IrNiCuAl [P4mm] by vdW-DF-cx (remark: doubtful: it includes the strain energy of another functional's geometry) -> formation energy per atom -0.20 eV/atom
YMg2AsO6 [R3] by HSE06 -> formation energy per atom -2.54 eV/atom
NiPtIr2Si4 [Amm2] by OFR2 (remark: doubtful: it includes the strain energy of another functional's geometry) -> formation energy per atom -0.51 eV/atom
CuMg5 [P4/mmm] by optB88-vdW (remark: doubtful: it includes the strain energy of another functional's geometry) -> formation energy per atom -0.03 eV/atom
Ca4Ir2TiPtN4 [Fmmm] by PBEsol -> formation energy per atom -0.81 eV/atom
In2TlCsICl3 [Pm] by LDA (remark: doubtful: it includes the strain energy of another functional's geometry) -> formation energy per atom -1.11 eV/atom
Mn4OsGa [C2/m] by PET-OMat-S (machine-learned potential) -> formation energy per atom -0.01 eV/atom
Zr3LiO6 [Cm] by r2SCAN -> formation energy per atom -3.37 eV/atom
ReMoTiSe6 [Cm] by r2SCAN+rVV10 -> formation energy per atom -0.78 eV/atom
ZrSc2Ti3Sn3 [Amm2] by PET-MAD-S 1.6 (machine-learned potential) (remark: doubtful: it relaxed to a cell whose proportions differ from the given one's by over 8%) -> formation energy per atom -0.46 eV/atom
AgNi8 [I4/mmm] by r2SCAN (remark: doubtful: it includes the strain energy of another functional's geometry) -> formation energy per atom 0.13 eV/atom
Sn2TiSe3S3 [R3] by r2SCAN+D3(BJ) -> formation energy per atom -0.75 eV/atom